Simulation summary

At the r2SCAN level, the Ti2GeN(10-11) surface (#194) (Ge-terminated, with Ti and N beneath and, on the other side, Ti-terminated, with N beneath) shows an average surface formation energy of 1.71 J/m² and a mean surface stress (fxx + fyy)/2 (tension positive) of 2.8 N/m.

At the r2SCAN level, the RhInO3 perovskite(010) surface (InO-terminated, with O beneath and, on the other side, O-terminated, with Rh beneath) shows an average surface formation energy of 1.75 J/m² and a mean surface stress (fxx + fyy)/2 (tension positive) of 0.6 N/m.

According to r2SCAN, the AuPd5Ge(001) surface (#123) (PdAu-terminated, with 2 Pd beneath and, on the other side, terminated by 2 Pd, with Ge beneath) has an average surface formation energy of 1.43 J/m² and a mean surface stress (fxx + fyy)/2 (tension positive) of 1.9 N/m.

At the r2SCAN level, the antiperovskite Co4N(110) surface (Co2N-terminated, with 2 Co beneath and, on the other side, terminated by 2 Co, with Co2N beneath) shows an average surface formation energy of 2.10 J/m² and a mean surface stress (fxx + fyy)/2 (tension positive) of 1.8 N/m.